{"compound": "Ce-doped polar orthorhombic HfO2 (Pca2₁) with Ce on 6.25% of cation sites", "system": "ε = -1% (biaxial), (111) film, Hf30Ce2O64 SQS supercell, uniform P reversal, spacer and polar layers trading places", "method": "DFT-r2SCAN", "remark": "not checked against measurements; another path to the same state is lower", "ferroelectric switching energy barrier [meV per formula unit]": 63.0}
{"compound": "polar orthorhombic (Pca21) ZrO2 with Al on 3.12% of the cation sites and Ta on 3.12% of the cation sites", "system": "stress-free, one quasi-random Zr30AlTaO64 cell, lowest unconstrained path found for polarization reversal in 32 formula units", "method": "DFT-r2SCAN", "remark": "not checked against measurements", "ferroelectric switching energy barrier [meV per formula unit]": 19.3}
{"compound": "polar o-Hf0.5Zr0.5O2 with 6.25% of the cations replaced by Dy and 1.56% of the O sites left vacant as compensation", "system": "zero external stress, single Hf15Zr15Dy2O63 SQS cell, concerted ferroelectric switching via tetragonal geometry", "method": "DFT-PBEsol", "remark": "not checked against measurements", "ferroelectric switching energy barrier [meV per formula unit]": 44.6, "energy difference between the reversed and initial states at fixed dopant positions [meV per formula unit]": 16.2, "ferroelectric polarization Ps along c, half of the total reversal 2P_s [μC/cm2]": 49.4}
{"compound": "polar orthorhombic (Pca21) ZrO2 with Pb on 9.38% of the cation sites and compensating vacancies on 4.69% of the O sites", "system": "stress-free, one quasi-random Zr29Pb3O61 cell, uniform polarization reversal with oxygen crossing the cation planes, through Pbcm", "method": "DFT (LDA)", "remark": "not checked against measurements", "ferroelectric switching energy barrier [meV per formula unit]": 104.4, "energy difference between the reversed and initial states at fixed dopant positions [meV per formula unit]": 0.4, "ferroelectric polarization Ps along c, half of the total reversal 2P_s [μC/cm2]": 61.2}